{"formula": "ThCaBr₆", "sg": "Pmma, #51", "xc": "r2SCAN+D3(BJ)", "hole conductivity effective mass (directional harmonic mean) [m_0]": 1.036, "Hill-averaged shear modulus GH [GPa]": 11.60, "modulus of elasticity (Hill average) [GPa]": 30.07, "Poisson's ratio from the Hill-averaged bulk and shear moduli": 0.296}
{"formula": "Mo₂WSe₃Te₃", "sg": "Cm, #8", "case": "nanosheet, 1 layer thick", "xc": "MS0", "hole conductivity effective mass (directional harmonic mean) [m_0]": 0.556}
{"formula": "BaIrP", "sg": "Cmce", "xc": "HSE06", "calculated Eg [eV]": 0.00}
{"formula": "AuAsTe", "sg": "C2/m, #12", "case": "(001) face, t_film = 6.6 Å", "xc": "r2SCAN+D3(BJ)", "remark": "doubtful: it includes the strain energy of another functional's geometry", "γ_surf [J/m²]": 0.28}
{"formula": "CrSc₂C₂", "sg": "C2/m, #12", "case": "vanadium substituting for Cr, 1 of 6 replaced", "xc": "HSE06", "remark": "doubtful: it includes the strain energy of another functional's geometry", "energy of substitution [eV]": -1.46}
{"formula": "Cr₃V", "sg": "P4/mmm, #123", "case": "neutral O interstitial, 32-atom host supercell", "xc": "r²SCAN", "density of electronic states g(E) within roughly 0.4 eV on either side of the Fermi level [states/eV per atom]": 0.596}
{"formula": "Sc2IrO6", "sg": "P42/mnm", "case": "neutral F interstitial, 36-atom cell", "xc": "LDA", "density of electronic states g(E) within roughly 0.4 eV on either side of the Fermi level [states/eV per atom]": 0.562}
{"formula": "MnP-type tungsten monophosphide", "sg": "Pnma, #62", "case": "(010) face, t_film = 9.7 Å", "xc": "PBEsol", "calculated Eg [eV]": 0.00, "experiment": "bulk WP (B31, Pnma): band gap = 0 eV (a metal, no gap)"}